DFT results

formula & space group & theory & average volume per atom [Å^3/atom] \\
\hline
CdAl$_4$SbAs$_3$Se & Pm, monoclinic & PET-OMat-S (machine-learned potential) & 25.9 \\